Simulation summary

Q: What does r2SCAN meta-GGA give for Na5LiBi3 (space group C2)?
A: The D_calc is 4.93 g/cc, the atomisation energy per atom is 2.01 eV atom⁻¹ and the density of states at the Fermi level is 0.18 per eV per atom.

Q: What does r2SCAN meta-GGA give for Li4Si3O8 (space group P-4)?
A: The D_calc is 2.61 g/cc, the E_hull (compound itself excluded from the hull) is 57 meV atom⁻¹ and the atomisation energy per atom is 5.61 eV atom⁻¹.

Task: estimate the r2SCAN meta-GGA result for Mn2Rh3Sb (space group P-3m1, #164).
Answer: D_calc 9.98 g/cc, E_hull (compound itself excluded from the hull) 3 meV atom⁻¹, atomisation energy per atom 4.75 eV atom⁻¹ and density of states at the Fermi level 0.23 per eV per atom

Q: What does r2SCAN+U give for CrKO6Ti2 (space group P2/m, #10)?
A: The D_calc is 3.45 g/cc and the E_hull (compound itself excluded from the hull) is 64 meV atom⁻¹.

Q: What does DFT (PBE) give for F3HgOTl (space group P4/nmm, #129)?
A: The D_calc is 9.04 g/cc, the E_hull (compound itself excluded from the hull) is 61 meV atom⁻¹, the atomisation energy per atom is 2.71 eV atom⁻¹ and the density of states at the Fermi level is 0.11 per eV per atom.

Q: What does r2SCAN+rVV10 give for BiCsTe2 (space group P63/mmc, #194)?
A: The D_calc is 6.15 g/cc and the atomisation energy per atom is 2.83 eV atom⁻¹.

Task: estimate the r2SCAN meta-GGA result for B6O13Zn4 (space group I-43m, #217).
Answer: D_calc 4.27 g/cc, E_hull (compound itself excluded from the hull) -39 meV atom⁻¹ and atomisation energy per atom 5.78 eV atom⁻¹

Q: What does r2SCAN meta-GGA give for Br6Mg2Zr (space group P3m1, #156)?
A: The D_calc is 4.21 g/cc, the E_hull (compound itself excluded from the hull) is 24 meV atom⁻¹ and the atomisation energy per atom is 3.52 eV atom⁻¹.